- La4Ti2Zn2Bi3AsO4 (Fmm2): SevenNet-l3i5 (machine-learned potential) volume per atom 22.0 A^3/atom
- Ga$_{3}$InZn$_{2}$Pd$_{8}$Sc$_{2}$ (Immm, no. 71): MACE-MPA-0 (machine-learned potential) (remark: doubtful: it relaxed to a cell whose proportions differ from the given one's by over 8%) volume per atom 15.9 A^3/atom
- PtNi$_{3}$La$_{2}$Si$_{2}$Ge$_{2}$ (I2$_{1}$2$_{1}$2$_{1}$, no. 24): HISS volume per atom 16.8 A^3/atom
- ordered Nb$_{3}$Te$_{0.5}$Se$_{0.5}$ (Pm$\bar{3}$, no. 200): DFT (r2SCAN) volume per atom 17.6 A^3/atom
- Co$_{4}$Ru$_{2}$WTa (P4mm, no. 99): DFT (r2SCAN) volume per atom 12.5 A^3/atom
- Ni$_{2}$Sc$_{3}$Mg (P4/mmm, no. 123): r2SCAN+rVV10 volume per atom 18.1 A^3/atom
- ZrHfS$_{2}$Te$_{2}$ (Cm, no. 8): r2SCAN+D3(BJ)-ATM+SOC volume per atom 27.3 A^3/atom
- InAl5 (P2/m): MACE-MPA-0 (machine-learned potential) volume per atom 18.0 A^3/atom
- BaY4In5 (P4/mmm): r2SCAN+SOC volume per atom 28.5 A^3/atom
- Hg$_{3}$S$_{2}$Te (Cc, no. 9): DFT (r2SCAN) volume per atom 29.0 A^3/atom
- Ga$_{3}$In$_{3}$P$_{2}$As$_{4}$ (Pm, no. 6): optPBE-vdW volume per atom 25.9 A^3/atom
- Mo$_{9}$W$_{2}$ (C2/m, no. 12): SevenNet-l3i5 (machine-learned potential) volume per atom 16.0 A^3/atom
- Cs2ZnCdAs2 (P-4m2): DFT (r2SCAN) volume per atom 30.4 A^3/atom
- WYN$_{3}$ (Ama2, no. 40): DFT (PBEsol) volume per atom 14.6 A^3/atom
- PtZr$_{2}$Si$_{2}$ (Immm, no. 71): DFT (PBEsol) volume per atom 16.6 A^3/atom
- Ag$_{4}$YLa$_{3}$O$_{4}$ (I4mm, no. 107): SevenNet-l3i5 (machine-learned potential) volume per atom 21.9 A^3/atom
- Zn$_{3}$Hg$_{2}$Se$_{4}$Te (Imm2, no. 44): MACE-MPA-0 (machine-learned potential) volume per atom 27.6 A^3/atom
- AlNiHf (P$\bar{6}$2m, no. 189): DFT (PBEsol) volume per atom 15.2 A^3/atom
- SnSrTeO$_{6}$ (P312, no. 149): hybrid DFT (HSE06) volume per atom 14.6 A^3/atom
- Cd4S3Se (Cm): DFT (r2SCAN) volume per atom 26.3 A^3/atom
- MoCr$_{4}$V$_{4}$ (Cm, no. 8): DFT (PBEsol) volume per atom 12.3 A^3/atom
- Ag$_{2}$MgGeO$_{4}$ (I$\bar{4}$, no. 82): DFT (PBEsol) volume per atom 13.6 A^3/atom
- In$_{3}$Se$_{4}$ (R$\bar{3}$m, no. 166): rVV10 volume per atom 26.5 A^3/atom
- CoCaO (P4$_{2}$/mmc, no. 131): MACE-MPA-0 (machine-learned potential) volume per atom 15.6 A^3/atom